DFT results

diffusion of the Si self-interstitial along the (112)[1-10] symmetric tilt grain boundary in C11b WSi2 | r2SCAN meta-GGA (remark: not checked against measurements) | migration barrier in the easiest direction minus the bulk's, plus the segregation energy: -3.60 eV